Computed values

| Crystal | Space group | Case | Theory | Remark | Result |
|---|---|---|---|---|---|
| CuAl2 | I4/mcm | cleavage on the (100) plane, C16 structure, a cut that shares one atomic plane's atoms between the two sides, with Al outermost on both sides | RPBE on rescaled r2SCAN geometries | not checked against measurements | relaxed work of separation W_sep in the 1×1 surface cell (both surfaces combined) 2.36 J/m² |
| (0001) face of beta-Si3N4 carrying 6.0 OH and 6.0 NH groups per square nanometer | - | etch step (*N)2(*NH)Si(OH) + HF(g) + NH3(g) → (*N)2(*NH)SiF + H2O(g) + NH3(g) (HF replacing OH, with NH3 as the proton's relay), computational cell spanning 1.50 nm² in the surface plane | r2SCAN+rVV10 | the surface is metastable, as it has a lower form | change in outward dipole moment per cell after the reaction step and removal of any gaseous product, relative to the surface before the step 0.05 e Å |
| near-interface Ge dangling bond with two Si and one Ge back-bonds at SiO2 on strain-relaxed Si0.5Ge0.5(001) | - | 0.9 Å into the Si0.5Ge0.5 from interface 1, total charge 0, reaction: Ge-H + HF → Ge-F + H2 | r2SCAN | one path at one site in one model; only H's modes are counted; not checked against measurements | zero-point energy contribution to the forward reaction barrier for hydrogen (¹H) -0.147 eV; zero-point energy correction to the forward activation energy, with deuterium -0.104 eV; zero-point contribution to the barrier of the back reaction with hydrogen -0.070 eV; ZPVE correction to the reverse reaction barrier with D -0.049 eV; zero-point vibrational energy (ZPVE) correction to the energy of reaction, with H -0.078 eV; zero-point energy contribution to ΔE of reaction, with deuterium -0.055 eV |
| the reaction POF3* → PF2O* + F* on Pt(111) | - | - | optB88-vdW//rev-vdW-DF2 | not checked against measurements | ΔE_rxn (species adsorbed separately) 0.26 eV |
| Si3H8(ads) → SiH3SiH2(ads) + SiH3(ads) on Si-terminated TiSi2(111) (C54 phase) precovered with 1.7×10¹⁴ C6H6 per cm² | - | 1.82 nm² of surface per periodic cell | optB88-vdW//rev-vdW-DF2 | the same calculation in rev-vdW-DF2 missed its lab check on clean surfaces' barriers; a pose with a barely broken bond is lower; an adsorbed state may be short-lived; it may split as it lands | forward activation barrier from the adsorbed reactant 0.94 eV |
| Al(CH3)3 adsorbed on the Rh(211) surface precovered with 7.5 × 10^14 CH3/cm² | - | 1.07 nm² of surface per periodic cell | RPBE//rev-vdW-DF2 | a rough estimate, and no saddle | ΔE_pen of the molecule through the layer, relative to the free gas-phase molecule 2.14 eV |
| amorphous HfO2 with 6.7 OH per nm² | - | surface Hf atom (bonded to 6 O, and to O of the adsorbate; 3.0 Å below the adsorbate-free surface's top heavy atom) beside the adsorbed product of the step O-AlMe2* + H2O → O-AlMe(OH)* + CH4 (earlier: AlMe3 monomer binds at O-H and loses Me as CH4), coverage 0.84 per nm² | HSE06 ΔSCF on r2SCAN+rVV10 geometries | its lab check passed, but had no case like this; one small patch, and a learned potential made the glass; the product may have lower forms; less sure for a transition metal in a compound | ΔEB(Hf 4f7/2) relative to the substrate line 0.52 eV |
| dissociation of SiCl2F* into SiClF* and Cl* on the Si-terminated HfSi(210) surface (lattice parameters b < c < a) | - | - | RPBE//rev-vdW-DF2 | - | forward activation barrier from the adsorbed reactant 0.08 eV |
| gaseous TiF2(OH)2 | - | name: difluorodihydroxotitanium | G0W0@ωB97X-D3(BJ)//ωB97X-D3(BJ) | not checked against measurements | binding energy of occupied level 7 counted down from the HOMO, degenerate levels counted once 17.7 eV; binding energy of occupied level 8 counted down from the HOMO, degenerate levels counted once 31.2 eV; binding energy of occupied level 9 counted down from the HOMO, degenerate levels counted once 35.7 eV |
| amorphous Ga-Zn oxide (Ga:Zn = 2:1) | - | O atom (bonded to 3 Ga; 3.63 Å from the defect) at interstitial H (charge +1; as a hydroxyl; nearest metals Ga at 2.4 Å, Zn at 2.4 Å, Ga at 2.6 Å, Ga at 3.1 Å and Ga at 3.3 Å) | HSE06 on r2SCAN geometries | such values missed their lab check; a learned potential made the glass | ¹⁷O NMR quadrupolar coupling parameter C_Q 5.76 MHz |
| aqueous cleavage of the Si-H bond in Si(SiH3)2(OH)-H (Si cluster model) by HF with H3O⁺ | - | 3 additional explicit water molecules, 1 M preassociated etchant, associative pathway | DLPNO-CCSD(T)/CBS//B3LYP-D4 plus ωB97M-V/SMD solvation | this method missed its lab check | Gibbs free energy of the reactant complex relative to the separated reactants at 25 °C 25.8 kJ mol⁻¹; G_rel of the 1st TS (Si–F formation with 2-fold H transfer, 25 °C, separated reactants as reference) 45.1 kJ mol⁻¹; relative Gibbs energy of the intermediate adduct (25 °C, separated reactants taken as zero) 15.7 kJ mol⁻¹; ΔG(separated reactants → TS2) at 25 °C (2 H transfers with Si–H bond breaking) 74.6 kJ mol⁻¹; relative Gibbs energy of the post-reaction complex (25 °C, separated reactants as zero) -73.1 kJ mol⁻¹ |
| hafnium zirconate | Pc | pair made of W replacing Hf and La replacing Hf, polar orthorhombic phase, Hf and Zr in alternate (001) planes, charge -2, spin 3/2, about C1 symmetry, nucleus: Zr with 7 O at 2.08 to 2.22 Å, 3.43 Å from the atom with the most spin | PBEsol on HSE06 geometries | hardly checked against measurements for such a metal; the isotropic part is numerically unsure by about 3 MHz; the isotropic part lacks core polarization | isotropic component of the ⁹¹Zr hyperfine tensor -7.90 MHz |